r2SCAN meta-GGA gives Sc3Ru4Si (space group P4/mmm) a K_0 of 173 GPa.
r2SCAN meta-GGA predicts that half-Heusler LiZnAs (space group F-43m) has a K_0 of 61 GPa.
r2SCAN meta-GGA gives Ba2Sr8Mg (space group C2/m) a K_0 of 12 GPa.
r2SCAN meta-GGA predicts that Co2HfIn (space group No. 225) has a K_0 of 146 GPa.
r2SCAN meta-GGA gives HfPd6Zn5 (space group Cmmm) a K_0 of 160 GPa.
r2SCAN meta-GGA predicts that NbNi2Pd (space group No. 59) has a K_0 of 223 GPa.
r2SCAN meta-GGA predicts that YTa2Fe2 (space group No. 139) has a K_0 of 123 GPa.
r2SCAN meta-GGA gives CuGa5Se8 (space group P-42m) a K_0 of 46 GPa.
r2SCAN meta-GGA gives LiZrNiGa (space group No. 216) a K_0 of 124 GPa.
r2SCAN+rVV10 gives BiScS2 (space group No. 1) a K_0 of 46 GPa.
r2SCAN meta-GGA gives Tm2ZnS4 (space group No. 62) a K_0 of 75 GPa.
r2SCAN meta-GGA predicts that Mg3Cu2Al7 (space group R-3m) has a K_0 of 79 GPa.